Simulation summary

marcasite FeTe2 in Pnnm | DFT (PBEsol) | frequency of the lowest Γ-point optical mode (negative values denote imaginary frequencies): 114.3 cm-1
CaF2-type platinum dialuminide | DFT (PBE) | frequency of the lowest Γ-point optical mode (negative values denote imaginary frequencies): 229.3 cm-1
As3 Ga1 In5 N3 in Cm | PET-MAD-S 1.6 (machine-learned potential) | frequency of the lowest Γ-point optical mode (negative values denote imaginary frequencies): 53.90 cm-1
CuAu-type InGaAs2 | SevenNet-l3i5+D3(BJ) (machine-learned potential) | frequency of the lowest Γ-point optical mode (negative values denote imaginary frequencies): 65.02 cm-1
lead zirconate titanate 50/50 in Pmm2 | DFT (PBE) | frequency of the lowest Γ-point optical mode (negative values denote imaginary frequencies): 45.87 cm-1
Ge5 Si3 Sn2 in I-4m2 | vdW-DF | frequency of the lowest Γ-point optical mode (negative values denote imaginary frequencies): 47.55 cm-1
Ba1 O2 Pb1 in P4/mmm | DFT (PBE) | frequency of the lowest Γ-point optical mode (negative values denote imaginary frequencies): -235.8 cm-1
indium(II) telluride in P63/mmc | PBE+D3(BJ) | frequency of the lowest Γ-point optical mode (negative values denote imaginary frequencies): 17.20 cm-1
fluorite-type PtSn2 in Fm-3m | PET-MAD-S 1.6 (machine-learned potential) | frequency of the lowest Γ-point optical mode (negative values denote imaginary frequencies): 129.0 cm-1
Br1 Cl1 H2 Sr2 in P4mm, +6.75% shear strain between [110] and [001] | DFT (PBEsol) | frequency of the lowest Γ-point optical mode (negative values denote imaginary frequencies): 88.28 cm-1
silicon(IV) sulfide in I-42d, on the lattice of GeS2 | optB88-vdW (remark: doubtful: it relaxed to a cell whose proportions differ from the given one's by over 8%) | frequency of the lowest Γ-point optical mode (negative values denote imaginary frequencies): 112.8 cm-1
Al2 As1 In1 Sb2 in P3m1 | DFT (PBE) | frequency of the lowest Γ-point optical mode (negative values denote imaginary frequencies): 36.95 cm-1